Computed values

r2SCAN+SOC run on orthorhombic CaYZn4(100) in #71, 6.6 Å film finished: E_surf = 1.24 J/m^2